[r²SCAN] Pt2PdAu9 (P4/mmm), Cu substituting for Au (site 2 of 4), 1 in 18: unit-cell edge length a = 4.059 Å, c = 12.13 Å, average distance from the dopant site to its 12 nearest neighbors = 2.828 Å, atomic volume change ΔΩ/Ω0 = -1.254 %
[r2SCAN+D3(BJ)] TiHf2Te6 (P-3m1, no. 164), I_Te defect (site 1 of 3), sublattice concentration 1/24: unit-cell edge length a = 3.908 Å, average distance from the dopant site to its 3 nearest neighbors = 2.959 Å, atomic volume change ΔΩ/Ω0 = 0.497 %
[r²SCAN] thortveitite-type indium germanate, P_In defect, sublattice concentration 1/6: unit-cell edge length a = 6.766 Å, b = 8.882 Å, c = 4.844 Å, average distance from the dopant site to its 6 nearest neighbors = 2.253 Å, atomic volume change ΔΩ/Ω0 = -0.266 %
[rVV10] Nb3WSeTe7 (Cm): unit-cell edge length a = 6.351 Å, b = 3.667 Å, c = 27.79 Å